- monoclinic Sc₈Se₃S₄ (C2/m): r2SCAN reflectance at a wavelength of 450 nm 33 %, reflectance at a wavelength of 550 nm 56 %, reflectance at a wavelength of 633 nm 60 %, reflectance at a wavelength of 650 nm 61 %
- CrFe2Ni9 (P4/mmm): r2SCAN reflectance at a wavelength of 450 nm 65 %, reflectance at a wavelength of 550 nm 67 %, reflectance at a wavelength of 633 nm 69 %, reflectance at a wavelength of 650 nm 69 %
- La4YAs5 (I4/m): r²SCAN+rVV10 reflectance at a wavelength of 450 nm 34 %, reflectance at a wavelength of 550 nm 32 %, reflectance at a wavelength of 633 nm 34 %, reflectance at a wavelength of 650 nm 35 %
- PtAu4 (Cmmm): r2SCAN reflectance at a wavelength of 450 nm 52 %, reflectance at a wavelength of 550 nm 57 %, reflectance at a wavelength of 633 nm 61 %, reflectance at a wavelength of 650 nm 62 %
- tetragonal Mn₃Ni₇Ge₂ (I4/mmm): r2SCAN reflectance at a wavelength of 450 nm 55 %, reflectance at a wavelength of 550 nm 57 %, reflectance at a wavelength of 633 nm 56 %, reflectance at a wavelength of 650 nm 56 %
- hexagonal Sr₂Pt₃Zn₆ (P6̄2m): r2SCAN reflectance at a wavelength of 450 nm 60 %, reflectance at a wavelength of 550 nm 63 %, reflectance at a wavelength of 633 nm 67 %, reflectance at a wavelength of 650 nm 68 %
- BaAg2AuIn (Imm2): r2SCAN reflectance at a wavelength of 450 nm 57 %, reflectance at a wavelength of 550 nm 63 %, reflectance at a wavelength of 633 nm 72 %, reflectance at a wavelength of 650 nm 73 %
- rhombohedral Pd₂AgAu (R3m): r2SCAN reflectance at a wavelength of 450 nm 57 %, reflectance at a wavelength of 550 nm 64 %, reflectance at a wavelength of 633 nm 69 %, reflectance at a wavelength of 650 nm 69 %
- Y2ScInN (P4/mmm): r2SCAN reflectance at a wavelength of 450 nm 49 %, reflectance at a wavelength of 550 nm 50 %, reflectance at a wavelength of 633 nm 56 %, reflectance at a wavelength of 650 nm 54 %
- orthorhombic Mg₄NiGa₃ (Pmm2): r2SCAN reflectance at a wavelength of 450 nm 68 %, reflectance at a wavelength of 550 nm 63 %, reflectance at a wavelength of 633 nm 67 %, reflectance at a wavelength of 650 nm 68 %
- tetragonal Nb₁₄MoIr (P4/mmm): r2SCAN reflectance at a wavelength of 450 nm 59 %, reflectance at a wavelength of 550 nm 61 %, reflectance at a wavelength of 633 nm 62 %, reflectance at a wavelength of 650 nm 62 %
- Sr3Cu4 (Cmcm): r2SCAN reflectance at a wavelength of 450 nm 55 %, reflectance at a wavelength of 550 nm 63 %, reflectance at a wavelength of 633 nm 65 %, reflectance at a wavelength of 650 nm 65 %